Relaxed structures from a DFT study of the step NMe2* + H* → HNMe2 (earlier: HNMe2 dissociates at a bond to H) on bare Rh(111)

They can include metastable forms, forms that only their symmetry keeps from distorting, and reference structures, such as a clean host or a free molecule. Many lattices were held, and may come from another functional. Learned potentials proposed many of the starting structures, and made any amorphous part.

A slab (2 C, 7 H, 1 N and 64 Rh atoms), relaxed in r2SCAN+rVV10 with the first 32 atoms held:
74
Lattice="10.7142 0 0 -5.3571 9.2788 0 0 0 20" pbc="T T F"
Rh 0 1.546 4.75
Rh 2.679 1.546 4.75
Rh 5.357 1.546 4.75
Rh 8.036 1.546 4.75
Rh -1.339 3.866 4.75
Rh 1.339 3.866 4.75
Rh 4.018 3.866 4.75
Rh 6.696 3.866 4.75
Rh -2.679 6.186 4.75
Rh 0 6.186 4.75
Rh 2.679 6.186 4.75
Rh 5.357 6.186 4.75
Rh -4.018 8.506 4.75
Rh -1.339 8.506 4.75
Rh 1.339 8.506 4.75
Rh 4.018 8.506 4.75
Rh 1.339 0.773 6.937
Rh 4.018 0.773 6.937
Rh 6.696 0.773 6.937
Rh 9.375 0.773 6.937
Rh 0 3.093 6.937
Rh 2.679 3.093 6.937
Rh 5.357 3.093 6.937
Rh 8.036 3.093 6.937
Rh -1.339 5.413 6.937
Rh 1.339 5.413 6.937
Rh 4.018 5.413 6.937
Rh 6.696 5.413 6.937
Rh -2.679 7.732 6.937
Rh 0 7.732 6.937
Rh 2.679 7.732 6.937
Rh 5.357 7.732 6.937
Rh 2.685 0.01 9.088
Rh 5.359 0.007 9.102
Rh 8.031 0.001 9.094
Rh 1.343 2.324 9.092
Rh 4.019 2.348 9.136
Rh 6.686 2.326 9.097
Rh 9.367 2.321 9.092
Rh 0 4.641 9.09
Rh 2.685 4.645 9.093
Rh 5.347 4.635 9.097
Rh 8.026 4.641 9.091
Rh -1.33 6.965 9.088
Rh 1.357 6.951 9.128
Rh 4.008 6.954 9.096
Rh 6.686 6.957 9.093
Rh 5.35 9.278 9.089
Rh 1.275 3.84 11.23
Rh -1.363 3.868 11.246
Rh -2.673 6.195 11.246
Rh 5.397 6.226 11.227
Rh -4.016 8.517 11.248
Rh 4.009 8.52 11.248
Rh -0.011 1.532 11.251
Rh 2.657 1.53 11.252
Rh 5.35 1.531 11.286
Rh 8.039 1.542 11.258
Rh 6.727 3.873 11.277
Rh -0.022 6.197 11.252
Rh -1.346 8.508 11.252
Rh 1.343 8.504 11.26
Rh 3.954 3.904 11.439
Rh 2.661 6.17 11.388
H 5.353 3.091 12.274
N 3.3 5.085 13.03
H 1.45 4.038 13.339
H 5.158 6.124 13.314
C 2.278 4.504 13.907
C 4.327 5.674 13.893
H 2.722 3.724 14.538
H 4.764 4.904 14.541
H 1.836 5.285 14.538
H 3.892 6.474 14.505

A slab (2 C, 7 H, 1 N and 64 Rh atoms), relaxed in rev-vdW-DF2 with the first 32 atoms held:
74
Lattice="10.7142 0 0 -5.3571 9.2788 0 0 0 20" pbc="T T F"
Rh 0 1.546 4.75
Rh 2.679 1.546 4.75
Rh 5.357 1.546 4.75
Rh 8.036 1.546 4.75
Rh -1.339 3.866 4.75
Rh 1.339 3.866 4.75
Rh 4.018 3.866 4.75
Rh 6.696 3.866 4.75
Rh -2.679 6.186 4.75
Rh 0 6.186 4.75
Rh 2.679 6.186 4.75
Rh 5.357 6.186 4.75
Rh -4.018 8.506 4.75
Rh -1.339 8.506 4.75
Rh 1.339 8.506 4.75
Rh 4.018 8.506 4.75
Rh 1.339 0.773 6.937
Rh 4.018 0.773 6.937
Rh 6.696 0.773 6.937
Rh 9.375 0.773 6.937
Rh 0 3.093 6.937
Rh 2.679 3.093 6.937
Rh 5.357 3.093 6.937
Rh 8.036 3.093 6.937
Rh -1.339 5.413 6.937
Rh 1.339 5.413 6.937
Rh 4.018 5.413 6.937
Rh 6.696 5.413 6.937
Rh -2.679 7.732 6.937
Rh 0 7.732 6.937
Rh 2.679 7.732 6.937
Rh 5.357 7.732 6.937
Rh 2.683 0.01 9.1
Rh 5.358 0.007 9.114
Rh 8.03 0.002 9.105
Rh 10.707 0 9.1
Rh 1.34 2.323 9.101
Rh 4.016 2.346 9.148
Rh 6.686 2.326 9.11
Rh 9.366 2.322 9.103
Rh -0.003 4.642 9.098
Rh 2.683 4.645 9.107
Rh 5.345 4.636 9.111
Rh 8.025 4.641 9.102
Rh -1.333 6.965 9.098
Rh 1.353 6.952 9.14
Rh 4.006 6.956 9.109
Rh 6.687 6.96 9.101
Rh 1.277 3.843 11.243
Rh 5.394 6.224 11.241
Rh -0.013 1.535 11.27
Rh 2.656 1.533 11.271
Rh 5.349 1.53 11.302
Rh 8.036 1.543 11.276
Rh -1.362 3.869 11.264
Rh 6.723 3.873 11.294
Rh -2.675 6.194 11.263
Rh -0.022 6.194 11.27
Rh -4.017 8.516 11.265
Rh -1.345 8.507 11.27
Rh 1.341 8.504 11.278
Rh 4.008 8.519 11.266
Rh 2.663 6.17 11.405
Rh 3.955 3.904 11.456
H 5.353 3.088 12.318
N 3.298 5.086 13.063
H 5.164 6.13 13.344
H 1.441 4.032 13.368
C 2.271 4.503 13.942
C 4.329 5.677 13.928
H 3.89 6.482 14.548
H 2.72 3.719 14.581
H 4.769 4.9 14.582
H 1.825 5.291 14.578

A slab (2 C, 7 H, 1 N and 64 Rh atoms), relaxed in PBEsol with the first 32 atoms held:
74
Lattice="10.7142 0 0 -5.3571 9.2788 0 0 0 20" pbc="T T F"
Rh 0 1.546 4.75
Rh 2.679 1.546 4.75
Rh 5.357 1.546 4.75
Rh 8.036 1.546 4.75
Rh -1.339 3.866 4.75
Rh 1.339 3.866 4.75
Rh 4.018 3.866 4.75
Rh 6.696 3.866 4.75
Rh -2.679 6.186 4.75
Rh 0 6.186 4.75
Rh 2.679 6.186 4.75
Rh 5.357 6.186 4.75
Rh -4.018 8.506 4.75
Rh -1.339 8.506 4.75
Rh 1.339 8.506 4.75
Rh 4.018 8.506 4.75
Rh 1.339 0.773 6.937
Rh 4.018 0.773 6.937
Rh 6.696 0.773 6.937
Rh 9.375 0.773 6.937
Rh 0 3.093 6.937
Rh 2.679 3.093 6.937
Rh 5.357 3.093 6.937
Rh 8.036 3.093 6.937
Rh -1.339 5.413 6.937
Rh 1.339 5.413 6.937
Rh 4.018 5.413 6.937
Rh 6.696 5.413 6.937
Rh -2.679 7.732 6.937
Rh 0 7.732 6.937
Rh 2.679 7.732 6.937
Rh 5.357 7.732 6.937
Rh 2.682 0.011 9.071
Rh 5.358 0.007 9.081
Rh 8.03 0.002 9.075
Rh 10.706 0.001 9.071
Rh 1.339 2.325 9.073
Rh 4.016 2.347 9.111
Rh 6.686 2.326 9.078
Rh 9.366 2.322 9.073
Rh -0.003 4.642 9.072
Rh 2.681 4.645 9.071
Rh 5.345 4.636 9.081
Rh 8.026 4.643 9.071
Rh -1.333 6.965 9.07
Rh 1.354 6.951 9.104
Rh 4.006 6.955 9.079
Rh 6.685 6.959 9.074
Rh -0.014 1.536 11.209
Rh 2.657 1.531 11.21
Rh 5.352 1.532 11.239
Rh 8.038 1.543 11.217
Rh 1.277 3.845 11.197
Rh -1.364 3.869 11.204
Rh 6.726 3.87 11.232
Rh -2.674 6.197 11.204
Rh -0.024 6.198 11.21
Rh 5.399 6.227 11.195
Rh -4.016 8.519 11.205
Rh -1.344 8.509 11.21
Rh 1.341 8.505 11.216
Rh 4.008 8.524 11.207
Rh 2.666 6.165 11.323
Rh 3.956 3.905 11.37
H 5.347 3.094 12.22
N 3.303 5.081 12.954
H 5.172 6.129 13.227
H 1.443 4.024 13.25
C 2.283 4.501 13.824
C 4.328 5.669 13.811
H 3.893 6.476 14.433
H 2.728 3.712 14.462
H 4.776 4.893 14.463
H 1.831 5.287 14.461
